First-principles data

compound; space group; case; functional; atomic volume [Å³/atom]
ScInGaAlAs4; Pm; at 0.5 GPa; DFT (r2SCAN); 25.4